We ran HSE06 ΔSCF on r2SCAN+rVV10 geometries on a surface Ti atom (bonded to 5 O, and to O of the adsorbate; 0.7 Å below the adsorbate-free surface's top heavy atom) beside intact adsorbed H2O on pristine anatase TiO<sub>2</sub>(101) (coverage = 0.86/nm2) (remark: less sure for a transition metal in a compound) and found that its Ti 2p3/2 CLS relative to the substrate component is 0.05 eV.